DFT results

## Y₂PaC₂H₃ (space group R-3m)
PBEsol, at 300 K with vibrations results
volume at 300 K with vibrations by PBEsol: 12.35 Å³ per atom

## Ba₂HgP₂ (space group Ibam)
DFT-HSE06 results
theoretical least direct gap: 1.33 eV

## Ti₄MoC₅ (space group R-3m)
DFT-r2SCAN results
density: 5.68 g/cm³
energy above competing phases: 39 meV/atom
cohesive energy: 7.04 eV/atom
states at Fermi level: 0.21 per eV per atom

## SrCaCu₄Ga₂ (space group R-3m)
r2SCAN+rVV10 results
net moment: 0.00 μB per atom

## TiRuB (space group P-62m)
PET-OMAD results
rise of pressure for each kelvin at fixed volume and 300 K by a learned potential: 5.79 MPa/K

## Pt₃Ga₅Si (space group P3m1)
DFT-r2SCAN results
net moment: 0.00 μB per atom

## Si₃AsP₂Cl₃ (space group P31m)
DFT-r2SCAN results
density: 2.47 g/cm³
energy above competing phases: 26 meV/atom
cohesive energy: 3.73 eV/atom

## AgGaSeS (space group Pmm2)
a calculation of effective masses (r2SCAN on HSE06's structure, without spin-orbit coupling) results
hole mass in the lightest direction: 0.28 mₑ
hole mass in the heaviest direction: 5.16 mₑ
holes' distance to the next band at their edge: 0.29 eV
electrons' least distance to the next band, among the states near their edge: 2.00 eV
holes' least distance to the next band, among the states near their edge: 0.20 eV
mean mass of the heavier carrier in r2SCAN: 0.71 mₑ